Computed values

monoclinic BaUO$_2$(PO$_4$)F in P2$_1$/c, No. 14 | r2SCAN | mean Bader charge (Ba) 1.73 e | mean Bader charge (U) 3.14 e | mean Bader charge (P) 3.87 e | mean Bader charge (O) -1.33 e | mean Bader charge (F) -0.77 e
tetragonal yttrium magnesium tin nitride (YMg$_2$SnN) in P4/mmm, No. 123 | r2SCAN | mean Bader charge (Y) 1.68 e | mean Bader charge (Mg) 1.62 e | mean Bader charge (Sn) -2.56 e | mean Bader charge (N) -2.37 e
K3ReF8 in P63mc | r2SCAN | mean Bader charge (K) 0.90 e | mean Bader charge (Re) 2.90 e | mean Bader charge (F) -0.70 e
triclinic cobalt scandium bromide (CoSc$_6$Br$_{10}$) in P-1, No. 2 | r2SCAN+rVV10 | mean Bader charge (Co) -2.53 e | mean Bader charge (Sc) 1.63 e | mean Bader charge (Br) -0.72 e
monoclinic scandium germanide (Sc$_5$Ge$_4$) in C2/m, No. 12 | r2SCAN | mean Bader charge (Sc) 1.40 e | mean Bader charge (Ge) -1.75 e
Ca7Li2N2Tl in Cmmm, No. 65 | r2SCAN | mean Bader charge (Li) 0.82 e | mean Bader charge (Ca) 1.25 e | mean Bader charge (Tl) -2.55 e | mean Bader charge (N) -2.15 e
tetragonal thallium copper selenide (TlCuSe) in P4/nmm, No. 129 | r2SCAN+rVV10 | mean Bader charge (Tl) 0.47 e | mean Bader charge (Cu) 0.38 e | mean Bader charge (Se) -0.85 e
tetragonal calcium cobalt silicide (CaCo$_4$Si$_6$) in I-42m, No. 121 | r2SCAN | mean Bader charge (Ca) 1.33 e | mean Bader charge (Co) -0.79 e | mean Bader charge (Si) 0.30 e
Li2Pb2S6U in C2/m, No. 12 | r2SCAN+rVV10 | mean Bader charge (Li) 0.90 e | mean Bader charge (Pb) 1.10 e | mean Bader charge (U) 2.16 e | mean Bader charge (S) -1.03 e
orthorhombic rubidium lithium thallium telluride (RbLiTl$_2$Te$_2$) in Pmc2$_1$, No. 26 | r2SCAN+rVV10 | mean Bader charge (Rb) 0.76 e | mean Bader charge (Li) 0.87 e | mean Bader charge (Tl) 0.36 e | mean Bader charge (Te) -1.17 e
monoclinic La$_2$Pd$_2$Cu$_3$ intermetallic in C2/m, No. 12 | r2SCAN | mean Bader charge (La) 1.51 e | mean Bader charge (Pd) -0.97 e | mean Bader charge (Cu) -0.36 e
hexagonal cobalt tin oxide (Co$_3$SnO$_8$) in P6$_3$mc, No. 186 | r2SCAN+U | mean Bader charge (Co) 1.68 e | mean Bader charge (Sn) 2.59 e | mean Bader charge (O) -0.95 e
monoclinic neptunium hafnium zirconium nitride (Np$_3$HfZr$_2$N$_6$) in C2/m, No. 12 | r2SCAN | mean Bader charge (Np) 1.60 e | mean Bader charge (Hf) 2.18 e | mean Bader charge (Zr) 2.04 e | mean Bader charge (N) -1.84 e
tetragonal rubidium silver bismuth chloride (Rb$_2$AgBiCl$_6$) in I4/m, No. 87 | r2SCAN+rVV10 | mean Bader charge (Rb) 0.89 e | mean Bader charge (Ag) 0.65 e | mean Bader charge (Bi) 1.72 e | mean Bader charge (Cl) -0.69 e
triclinic TaSeO$_5$ in P1, No. 1 | r2SCAN | mean Bader charge (Ta) 3.00 e | mean Bader charge (Se) 2.62 e | mean Bader charge (O) -1.13 e
monoclinic calcium yttrium hafnium phosphide (Ca$_2$YHfP$_4$) in P2/m, No. 10 | r2SCAN | mean Bader charge (Ca) 1.43 e | mean Bader charge (Y) 1.83 e | mean Bader charge (Hf) 1.98 e | mean Bader charge (P) -1.67 e
tetragonal strontium palladium platinum arsenide (SrPd$_2$PtAs) in P4/nmm, No. 129 | r2SCAN | mean Bader charge (Sr) 1.45 e | mean Bader charge (Pd) -0.23 e | mean Bader charge (Pt) -0.81 e | mean Bader charge (As) -0.17 e
cubic RuTeSe in P2$_1$3, No. 198 | r2SCAN | mean Bader charge (Ru) 0.15 e | mean Bader charge (Te) 0.25 e | mean Bader charge (Se) -0.40 e
cubic NbNi$_4$Cu intermetallic in F-43m, No. 216 | r2SCAN | mean Bader charge (Nb) 1.37 e | mean Bader charge (Ni) -0.33 e | mean Bader charge (Cu) -0.03 e
FrGeF5 in Imma | r2SCAN | mean Bader charge (Fr) 0.97 e | mean Bader charge (Ge) 2.80 e | mean Bader charge (F) -0.75 e
YCoSn2 in Cmcm | r2SCAN | mean Bader charge (Y) 1.59 e | mean Bader charge (Co) -0.65 e | mean Bader charge (Sn) -0.47 e
tetragonal VPd$_6$Cu intermetallic in P4/mmm, No. 123 | r2SCAN | mean Bader charge (V) 1.32 e | mean Bader charge (Pd) -0.26 e | mean Bader charge (Cu) 0.27 e
tetragonal scandium vanadium phosphide (ScVP) in P4/nmm, No. 129 | r2SCAN | mean Bader charge (Sc) 1.41 e | mean Bader charge (V) 0.64 e | mean Bader charge (P) -2.05 e
monoclinic CsKGeSe$_2$S in C2/m, No. 12 | r2SCAN+rVV10 | mean Bader charge (Cs) 0.81 e | mean Bader charge (K) 0.83 e | mean Bader charge (Ge) 1.15 e | mean Bader charge (Se) -0.86 e | mean Bader charge (S) -1.06 e
orthorhombic manganese nickel arsenide (MnNiAs$_2$) in Pmn2$_1$, No. 31 | r2SCAN | mean Bader charge (Mn) 0.87 e | mean Bader charge (Ni) 0.11 e | mean Bader charge (As) -0.49 e
orthorhombic francium tin oxide (Fr$_2$SnO$_3$) in Cmcm, No. 63 | r2SCAN | mean Bader charge (Fr) 0.85 e | mean Bader charge (Sn) 2.36 e | mean Bader charge (O) -1.35 e
monoclinic Sc$_6$GeTe$_2$Se$_3$ in C2/m, No. 12 | r2SCAN | mean Bader charge (Sc) 1.57 e | mean Bader charge (Ge) -2.07 e | mean Bader charge (Te) -1.37 e | mean Bader charge (Se) -1.54 e
monoclinic francium mercury fluoride (FrHg$_3$F$_7$) in C2/m, No. 12 | r2SCAN | mean Bader charge (Fr) 0.96 e | mean Bader charge (Hg) 1.32 e | mean Bader charge (F) -0.70 e
trigonal yttrium iron iridium oxide (YFeIrO$_6$) in P-31c, No. 163 | r2SCAN+U | mean Bader charge (Y) 2.25 e | mean Bader charge (Fe) 1.98 e | mean Bader charge (Ir) 2.20 e | mean Bader charge (O) -1.07 e
ScFe6Ge6 in P6/mmm | r2SCAN | mean Bader charge (Sc) 1.53 e | mean Bader charge (Fe) 0.14 e | mean Bader charge (Ge) -0.39 e
monoclinic chromium tantalum sulfide (Cr$_2$TaS$_6$) in C2/m, No. 12 | r2SCAN+rVV10 | mean Bader charge (Cr) 1.37 e | mean Bader charge (Ta) 2.16 e | mean Bader charge (S) -0.82 e
R-phase Mg$_{23}$Al$_{30}$ | r2SCAN | mean Bader charge (Mg) 1.46 e | mean Bader charge (Al) -1.12 e